Calculated properties

Within LAK on r2SCAN geometries, an H atom (neighbours In at 1.85 Å (which has 5 O); nearest O at 2.54 and 2.59 Å) at interstitial H (charge -1; as H on metal; nearest metals In at 1.9 Å, Ga at 2.4 Å, In at 2.6 Å, Ga at 2.9 Å and In at 3.0 Å) in indium gallium oxide (amorphous, 2 In per 1 Ga) (remark: such values missed their lab check, which had only other elements; a learned potential made the glass; usually not the lowest form at this charge) is found to have a quadrupolar coupling C_Q(²H) of 0.045 MHz and an EFG tensor asymmetry of 0.16.

An H atom (neighbours Zn at 1.66 Å (which has 3 O), Zn at 1.72 Å (2 O), Zn at 2.11 Å (3 O); nearest O at 2.70 and 2.81 Å) at an O vacancy holding two H (charge 0; as two H on metals; the missing O was bonded to 4 Zn; nearest metals Zn at 1.7 Å, Zn at 1.8 Å, Zn at 2.8 Å, Zn at 2.9 Å and Zn at 3.7 Å) in gallium zinc oxide (amorphous, 1 Ga per 5 Zn) was studied in LAK on r2SCAN geometries (remark: such values missed their lab check, which had only other elements; a learned potential made the glass), where its quadrupolar coupling C_Q(²H) equals 0.064 MHz and its EFG tensor asymmetry equals 0.27.

An H atom (neighbours In at 1.72 Å (which has 4 O); nearest O at 2.83 and 2.94 Å) at interstitial H (charge -1; as H on metal; nearest metals In at 1.7 Å, Zn at 3.2 Å, Ga at 3.4 Å, Ga at 3.7 Å and Zn at 3.8 Å) in low-density amorphous structure of InGaZnO4 at 4.75 grams per cubic centimetre was studied in LAK on r2SCAN geometries (remark: such values missed their lab check, which had only other elements; a learned potential made the glass; usually not the lowest form at this charge), where its quadrupolar coupling C_Q(²H) equals 0.063 MHz and its EFG tensor asymmetry equals 0.06.

An H atom (neighbours Zn at 1.74 Å (which has 3 O), In at 2.32 Å (5 O), In at 2.37 Å (5 O); nearest O at 2.50 and 2.64 Å) at interstitial H (charge -1; as H on metal; nearest metals Zn at 1.7 Å, In at 2.3 Å, In at 2.4 Å, In at 2.5 Å and In at 3.0 Å) in amorphous In-Ga-Zn-O (In:Ga:Zn = 4:1:1) was studied in r²SCAN (remark: such values missed their lab check, which had only other elements; a learned potential made the glass; usually not the lowest form at this charge; includes a lasting rearrangement of the glass), where its quadrupolar coupling C_Q(²H) equals 0.031 MHz and its EFG tensor asymmetry equals 0.14.